Formula, Space group, System, Theory, Remark, Site-averaged absolute magnetic moment [μ_B], Maximum absolute atomic magnetic moment [μ_B]
Si2V, P6222, "antisite disorder, long-range order parameter S = 0.50 (S = 1 fully ordered, S = 0 fully random), ferromagnetic starting moments", LDA on PBEsol geometries, "the lattice partly rebuilt itself on relaxing; a cell changed shape, which a film might not allow", 0.00, 0.00